First-principles data

Pt3TaMg2 (space group P4/mmm) | DFT-PBEsol | electronic DOS in a window of about ±0.4 eV centered on the Fermi energy 0.422 states/eV per atom
Sr2IrCuO6 (space group I4/m), (100) surface, 10.6 Å film | DFT-r2SCAN (remark: not the ground state) | ionization potential 5.15 eV
SnAg2Pd3 (space group P2/m), Pd-site Zn (ZnPd) (next to 6 Ag, 4 Pd and 2 Sn), 1-in-12 replacement | DFT-HSE06 | ΔE_sub 0.65 eV
In2Ag2S3O (space group Pm) | DFT-PBEsol (remark: doubtful: the cell and its end members may not have kept one structure) | AgInO2–AgInS2 mixing energy (R-3m endmembers as reference) 26.14 meV/atom
Ga2CaSiN4 (space group I-42m), (1 0 0) face, 9.8 Å thin film | DFT (LDA) (remark: doubtful: it includes the strain energy of another functional's geometry) | specific surface energy 2.54 J/m²
Zn2CdMgO4 (space group I-4), Cd-site Ge (GeCd), 1-in-5 replacement | DFT-HSE06 (remark: doubtful: it includes the strain energy of another functional's geometry) | ΔE_sub 0.88 eV
wolframite-type MoMgO4, O-site Si (SiO) (next to 1 Mg and 2 Mo), 1-in-16 replacement | DFT-HSE06 | unit cell dimension a 4.868 Å | cell length b 5.823 Å | c lattice constant 5.285 Å | mean distance between the dopant and its 3 nearest neighbours 1.639 Å | lattice volume change on a per-atom basis 12.71 %
Fe5Ni6Si (space group C2/m), neutral Ni vacancy (next to 6 Fe, 4 Ni and 2 Si), 24-atom cell, from the pure elements | BEEF-vdW (remark: doubtful: it includes the strain energy of another functional's geometry) | E_f 1.53 eV